Calculated properties

Q: What does ωB97M-V/SMD//B3LYP-D4 give for the second transition state in the aqueous cleavage of the Al-N bond of [Al(OH)3-NH2]⁻ (a cluster model of AlN in an alkali) by HF with H3O⁺ (3 further explicit waters, etchant at 1 mol/L, its parts already together, a path on which the metal first binds the new group; at this point: Al-N breaks)?
A: The Wiberg bond index of the Al–N bond to the leaving group is 0.10, the IAO charge on the central Al atom is 1.56 e and the q<sub>IAO</sub>(leaving N) is -0.84 e.

Q: What does ωB97M-V/SMD//B3LYP-D4 give for the second transition state in the aqueous cleavage of the Al-N bond of Al(OH)2(H2O)-NHAl(OH)2(H2O) (a cluster model of AlN) by acetic acid (3 further explicit waters, etchant at 1 mol/L, a path on which the metal first binds the new group; at this point: Al-N breaks and H transfer)?
A: The Wiberg bond index of the Al–N bond to the leaving group is 0.11, the IAO charge on the central Al atom is 1.49 e and the q<sub>IAO</sub>(leaving N) is -1.07 e.

Q: What does ωB97M-V/SMD//B3LYP-D4 give for the second transition state in the aqueous cleavage of the Al-N bond of [Al(OH)3-NH2]⁻ (a cluster model of AlN in an alkali) by HCl (3 further explicit waters, etchant at 1 mol/L, its parts already together, a path on which the metal first binds the new group; at this point: Al-N breaks)?
A: The Wiberg bond index of the Al–N bond to the leaving group is 0.15, the IAO charge on the central Al atom is 1.33 e and the q<sub>IAO</sub>(leaving N) is -0.83 e.